Simulation summary

Calculations on the (11-20) surface of Al4NP3 [R3m] (3.7 Å film) with DFT-r2SCAN yield an electron affinity of 3.35 eV.
With HSE12s, we obtain for an isolated sheet of orthorhombic lead carbodiimide (PbCN2) [No. 62] (1L) an electron affinity of 2.00 eV.